Computed values

Ge3 Se2 Te1 in P3m1, Te<sub>Ge</sub>, Wyckoff position 1b at (1/3, 2/3, 0.32)
functional: r2SCAN+rVV10 with HSE06 band edges
remark: further charges may be stable
transition level (0/2+) above E<sub>v</sub>: 0.27 eV
transition level (0/2+) below E<sub>c</sub>: 0.43 eV

tetragonal strontium hafnate, Cl<sub>O</sub>, site at 0 0 0.25, multiplicity 4, Wyckoff letter a
functional: r2SCAN with HSE06 band edges
remark: The perfect crystal gains by a distortion that a defect or a carrier set off in another calculation, so it is probably unstable at 0 K, and these numbers are for the undistorted form
donor level (0/+) above E<sub>v</sub>: 5.71 eV
donor level (0/+) below E<sub>c</sub>: 0.01 eV

triclinic La<sub>2</sub>W<sub>2</sub>O<sub>9</sub>, La<sub>i</sub>
functional: HSE06 hybrid DFT
triple donor level (2+/3+) above E<sub>v</sub>: 3.38 eV
triple donor level (2+/3+) below E<sub>c</sub>: 1.11 eV

rhombohedral boron monosulfide, V<sub>S</sub>
functional: r2SCAN+rVV10 with HSE06 band edges
donor level (0/+) above E<sub>v</sub>: 0.37 eV
donor level (0/+) below E<sub>c</sub>: 2.59 eV
transition level (2−/0) above E<sub>v</sub>: 1.30 eV
transition level (2−/0) below E<sub>c</sub>: 1.65 eV

MgAgSb in I-4c2, Mg vacancy
functional: r2SCAN with HSE06 band edges
acceptor level (−/0) above E<sub>v</sub>: 0.00 eV
acceptor level (−/0) below E<sub>c</sub>: 0.29 eV
double acceptor level (2−/−) above E<sub>v</sub>: 0.01 eV
double acceptor level (2−/−) below E<sub>c</sub>: 0.28 eV

ordered In<sub>0.875</sub>Al<sub>0.125</sub>As in F-43m, Sn<sub>In</sub>, site at 0 0 0, multiplicity 4, Wyckoff letter a
functional: DD-RSH-CAM
donor level (0/+) above E<sub>v</sub>: 0.78 eV
donor level (0/+) below E<sub>c</sub>: 0.00 eV

Be1 Cd3 Se4 in P-43m, N<sub>Se</sub>
functional: HSE06 hybrid DFT
remark: further charges may be stable
transition level (−/+) above E<sub>v</sub>: 0.33 eV
transition level (−/+) below E<sub>c</sub>: 1.79 eV

Pa1 Rb1 S3 in Pm-3m, W<sub>Pa</sub>
functional: r2SCAN+rVV10 with HSE06 band edges
donor level (0/+) above E<sub>v</sub>: 0.77 eV
donor level (0/+) below E<sub>c</sub>: 1.35 eV
acceptor level (−/0) above E<sub>v</sub>: 0.90 eV
acceptor level (−/0) below E<sub>c</sub>: 1.23 eV
double acceptor level (2−/−) above E<sub>v</sub>: 1.12 eV
double acceptor level (2−/−) below E<sub>c</sub>: 1.00 eV

C<sub>2</sub>H<sub>8</sub>NNaO<sub>6</sub>P<sub>2</sub> in P-1, V<sub>H</sub>, 2i Wyckoff site with reduced coordinates (0.25, 0.92, 0.98)
functional: r2SCAN+rVV10 with HSE06 band edges
transition level (−/+) above E<sub>v</sub>: 2.09 eV
transition level (−/+) below E<sub>c</sub>: 5.14 eV

Cd2 Hg1 O3 in R-3m, F<sub>O</sub>, 3b position, fractional coordinates 0, 0, 0.5
functional: r2SCAN with HSE06 band edges
remark: further charges may be stable
donor level (0/+) above E<sub>v</sub>: 1.30 eV
donor level (0/+) below E<sub>c</sub>: 0.02 eV

Ba1 Ni1 O2 in Cmcm, O<sub>i</sub>
functional: HSE06 hybrid DFT
double acceptor level (2−/−) above E<sub>v</sub>: 1.31 eV
double acceptor level (2−/−) below E<sub>c</sub>: 1.37 eV

tungsten sulfoselenide (WSeS) in P-6m2, V<sub>W</sub>, crystallographic site 1d, x/a = 1/3, y/b = 2/3, z/c = 0.5
functional: r2SCAN+rVV10 with HSE06 band edges
donor level (0/+) above E<sub>v</sub>: 0.17 eV
donor level (0/+) below E<sub>c</sub>: 1.01 eV
acceptor level (−/0) above E<sub>v</sub>: 0.78 eV
acceptor level (−/0) below E<sub>c</sub>: 0.40 eV

Br1 Cl1 Hg2 P1 in C2/m, S<sub>Cl</sub>
functional: HSE06 hybrid DFT
transition level (+/3+) above E<sub>v</sub>: 0.29 eV
transition level (+/3+) below E<sub>c</sub>: 1.85 eV
transition level (−/+) above E<sub>v</sub>: 0.90 eV
transition level (−/+) below E<sub>c</sub>: 1.23 eV

sapphire (aluminum oxide), Cl<sub>O</sub>-O<sub>i</sub>
functional: HSE06 hybrid DFT
remark: at or just beyond a band edge in HSE06
transition level (3−/−) above E<sub>v</sub>: 8.25 eV
transition level (3−/−) below E<sub>c</sub>: -0.14 eV

Cd2 Na14 O9 in P-3, Cl<sub>O</sub>, site at 0 0 0, multiplicity 1, Wyckoff letter a
functional: HSE06 hybrid DFT
donor level (0/+) above E<sub>v</sub>: 2.79 eV
donor level (0/+) below E<sub>c</sub>: 0.09 eV

beta-silicon nitride, Mg<sub>Si</sub>-Mg<sub>Si</sub>
functional: PBE0
triple acceptor level (3−/2−) above E<sub>v</sub>: 2.69 eV